gaseous NiCl2(tmeda), name: dichloro(tetramethylethylenediamine)nickel / binary-encounter-Bethe (BEB) theory on Hartree-Fock orbitals with an ωB97M-V threshold (remark: not checked against measurements) / Maxwellian-averaged ionization rate coefficient at an electron temperature of 2 eV: 6.5e-16 m³/s / Maxwellian-averaged ionization rate coefficient at an electron temperature of 3 eV: 5.2e-15 m³/s / Maxwellian-averaged ionization rate coefficient at an electron temperature of 5 eV: 3.4e-14 m³/s / Maxwellian-averaged ionization rate coefficient at an electron temperature of 10 eV: 1.8e-13 m³/s
gaseous MoFCl2, name: dichlorofluoromolybdenum / binary-encounter-Bethe (BEB) theory on G0W0 levels//ωB97X-D3(BJ) (remark: not checked against measurements) / Maxwellian-averaged ionization rate coefficient at an electron temperature of 2 eV: 2.8e-16 m³/s / Maxwellian-averaged ionization rate coefficient at an electron temperature of 3 eV: 2.4e-15 m³/s / Maxwellian-averaged ionization rate coefficient at an electron temperature of 5 eV: 1.7e-14 m³/s / Maxwellian-averaged ionization rate coefficient at an electron temperature of 10 eV: 8.8e-14 m³/s
gaseous SiH(OH), name: hydrido(hydroxo)silicon / binary-encounter-Bethe (BEB) theory on G0W0 levels//ωB97X-D3(BJ) (remark: not checked against measurements) / Maxwellian-averaged ionization rate coefficient at an electron temperature of 2 eV: 2.9e-16 m³/s / Maxwellian-averaged ionization rate coefficient at an electron temperature of 3 eV: 1.9e-15 m³/s / Maxwellian-averaged ionization rate coefficient at an electron temperature of 5 eV: 1e-14 m³/s / Maxwellian-averaged ionization rate coefficient at an electron temperature of 10 eV: 4.7e-14 m³/s
gaseous GeCl3(NEt2), name: trichloro(diethylamino)germane / binary-encounter-Bethe (BEB) theory on G0W0 levels//ωB97X-D3(BJ) (remark: not checked against measurements) / Maxwellian-averaged ionization rate coefficient at an electron temperature of 2 eV: 4.8e-16 m³/s / Maxwellian-averaged ionization rate coefficient at an electron temperature of 3 eV: 4.5e-15 m³/s / Maxwellian-averaged ionization rate coefficient at an electron temperature of 5 eV: 3.3e-14 m³/s / Maxwellian-averaged ionization rate coefficient at an electron temperature of 10 eV: 1.8e-13 m³/s
gaseous PtCl2(cod), name: dichloro(1,5-cyclooctadiene)platinum / binary-encounter-Bethe (BEB) theory on G0W0 levels//ωB97X-D3(BJ) (remark: not checked against measurements) / Maxwellian-averaged ionization rate coefficient at an electron temperature of 2 eV: 1.1e-15 m³/s / Maxwellian-averaged ionization rate coefficient at an electron temperature of 3 eV: 8.5e-15 m³/s / Maxwellian-averaged ionization rate coefficient at an electron temperature of 5 eV: 5.2e-14 m³/s / Maxwellian-averaged ionization rate coefficient at an electron temperature of 10 eV: 2.5e-13 m³/s
gaseous GeH2F, name: fluorogermyl radical / binary-encounter-Bethe (BEB) theory on G0W0 levels//ωB97X-D3(BJ) (remark: not checked against measurements) / Maxwellian-averaged ionization rate coefficient at an electron temperature of 2 eV: 1.4e-16 m³/s / Maxwellian-averaged ionization rate coefficient at an electron temperature of 3 eV: 1e-15 m³/s / Maxwellian-averaged ionization rate coefficient at an electron temperature of 5 eV: 6.7e-15 m³/s / Maxwellian-averaged ionization rate coefficient at an electron temperature of 10 eV: 3.5e-14 m³/s
gaseous Cu(acac)2, name: bis(acetylacetonato)copper / binary-encounter-Bethe (BEB) theory on G0W0 levels//ωB97X-D3(BJ) (remark: not checked against measurements) / Maxwellian-averaged ionization rate coefficient at an electron temperature of 2 eV: 9.1e-16 m³/s / Maxwellian-averaged ionization rate coefficient at an electron temperature of 3 eV: 6.7e-15 m³/s / Maxwellian-averaged ionization rate coefficient at an electron temperature of 5 eV: 4.2e-14 m³/s / Maxwellian-averaged ionization rate coefficient at an electron temperature of 10 eV: 2.2e-13 m³/s
gaseous Pd(PF3)2, name: bis(trifluorophosphine)palladium / binary-encounter-Bethe (BEB) theory on G0W0 levels//ωB97X-D3(BJ) (remark: not checked against measurements) / Maxwellian-averaged ionization rate coefficient at an electron temperature of 2 eV: 4.5e-16 m³/s / Maxwellian-averaged ionization rate coefficient at an electron temperature of 3 eV: 3.2e-15 m³/s / Maxwellian-averaged ionization rate coefficient at an electron temperature of 5 eV: 2e-14 m³/s / Maxwellian-averaged ionization rate coefficient at an electron temperature of 10 eV: 1.1e-13 m³/s
gaseous MoCp2(OMe)2, name: bis(cyclopentadienyl)dimethoxomolybdenum / binary-encounter-Bethe (BEB) theory on G0W0 levels//ωB97X-D3(BJ) (remark: not checked against measurements) / Maxwellian-averaged ionization rate coefficient at an electron temperature of 2 eV: 2.6e-15 m³/s / Maxwellian-averaged ionization rate coefficient at an electron temperature of 3 eV: 1.4e-14 m³/s / Maxwellian-averaged ionization rate coefficient at an electron temperature of 5 eV: 7.1e-14 m³/s / Maxwellian-averaged ionization rate coefficient at an electron temperature of 10 eV: 3.2e-13 m³/s
gaseous MnCl(CO)3, name: tricarbonylchloromanganese / binary-encounter-Bethe (BEB) theory on G0W0 levels//ωB97X-D3(BJ) (remark: not checked against measurements) / Maxwellian-averaged ionization rate coefficient at an electron temperature of 2 eV: 3.2e-16 m³/s / Maxwellian-averaged ionization rate coefficient at an electron temperature of 3 eV: 2.5e-15 m³/s / Maxwellian-averaged ionization rate coefficient at an electron temperature of 5 eV: 1.7e-14 m³/s / Maxwellian-averaged ionization rate coefficient at an electron temperature of 10 eV: 9.2e-14 m³/s
gaseous ZrMeF2, name: difluoro(methyl)zirconium / binary-encounter-Bethe (BEB) theory on G0W0 levels//ωB97X-D3(BJ) (remark: not checked against measurements) / Maxwellian-averaged ionization rate coefficient at an electron temperature of 2 eV: 4.6e-16 m³/s / Maxwellian-averaged ionization rate coefficient at an electron temperature of 3 eV: 2.8e-15 m³/s / Maxwellian-averaged ionization rate coefficient at an electron temperature of 5 eV: 1.5e-14 m³/s / Maxwellian-averaged ionization rate coefficient at an electron temperature of 10 eV: 7.1e-14 m³/s
gaseous RuCpCl, name: chloro(cyclopentadienyl)ruthenium / binary-encounter-Bethe (BEB) theory on G0W0 levels//ωB97X-D3(BJ) (remark: not checked against measurements) / Maxwellian-averaged ionization rate coefficient at an electron temperature of 2 eV: 1.1e-15 m³/s / Maxwellian-averaged ionization rate coefficient at an electron temperature of 3 eV: 7.1e-15 m³/s / Maxwellian-averaged ionization rate coefficient at an electron temperature of 5 eV: 3.8e-14 m³/s / Maxwellian-averaged ionization rate coefficient at an electron temperature of 10 eV: 1.7e-13 m³/s